compound	case	functional	remark	Gibbs energy rise at 25 °C (between the two points that set ωB97M-V's barrier) [kJ/mol]
aqueous cleavage of the Ga-O bond of Ga(OH)2(H2O)-OIn(OH)2(H2O) (a cluster model of an oxide of In, Ga, Zn or Sn, such as IGZO or ITO) by oxalic acid	1 M etchant, 3 more waters treated explicitly, bond from the metal to the incoming group forms first	B3LYP-D4/C-PCM	this method missed its lab check; the metal has fewer neighbors than in many solids, so may react far more easily than its film; the metal may hold too few waters; ωB97M-V's barriers on metals are below measured ones; forms with a further bridge, which can be much lower, were left out	55.0
breaking of the Ge-H bond of GeH3-H by HF2⁻ ions accompanied by NH4⁺ in aqueous solution	microsolvated by 3 additional H2O, c(preassociated etchant) = 1 mol/L, direct path without an adduct	B3LYP-D4/C-PCM	this method missed its lab check; ωB97M-V's barriers for Ge and SiGe are far above those from measured etch rates	128.2
the aqueous cleavage of the Si-Si bond of Si(OH)3-Si(SiH3)2GeH3 (a cluster model of SiGe) by water	3 further explicit waters, in pure water, associative path	B3LYP-D4/C-PCM	this method missed its lab check	75.4
Si(C2H5)(CH3)2-OSiH3 (cluster model of a silylated oxide or low-k film) undergoing Si-O bond cleavage by F⁻ in water	associative attack at 1 molar etchant, with 3 more water molecules included explicitly	B3LYP-D4/C-PCM	this method missed its lab check	102.0
aqueous-phase hydrolysis of the W-O linkage by H3O⁺ in the WO2(OH)-OWO2OH cluster representing WO3	no extra explicit waters, [etchant] = 1 mol/L, by hydrolysis	B3LYP-D4/C-PCM	this method missed its lab check; rough, as its top isn't a saddle; the metal has fewer neighbors than in many solids, so may react far more easily than its film; the metal may hold too few waters; with so few waters the barrier may be far off; ωB97M-V's barriers on metals are below measured ones; forms with a further bridge, which can be much lower, were left out	36.5
oxidation by aqueous H2O2 plus HF of the Si-Si back bond of Si(OH)F-Si on an edge of an H-capped Si10 cluster ((100) model)	3 extra waters included explicitly, relative to the preassociated etchant at 1 M, multistep oxidation path	B3LYP-D4/C-PCM	this method missed its lab check	63.2
Si-Si bond cleavage in Si(SiH3)(OH)2-SiH3 (a cluster model of silicon) by HF in aqueous solution	1 extra explicit H2O, 1 M etchant, associative mechanism	B3LYP-D4/C-PCM	this method missed its lab check	111.4
aqueous cleavage of the Si-O bond of Si(OSi(OH)3)F2-OSi(OH)3 (a cluster model of SiO2) by acid hydrolysis with H3O⁺	associative attack at 1 molar etchant, with 3 more water molecules included explicitly	B3LYP-D4/C-PCM	this method missed its lab check; probably too high, as the hydronium must stay beside the bond	76.1
the aqueous oxidation of the Si-Si bond of Si(OH)2-Si on an edge of a ten-atom cage cut from silicon and capped with H, as on a (100) face (a cluster model of silicon) by H2O2 with F⁻	3 further explicit waters, etchant at 1 mol/L, its parts already together, multistep oxidation	B3LYP-D4/C-PCM	this method missed its lab check	67.4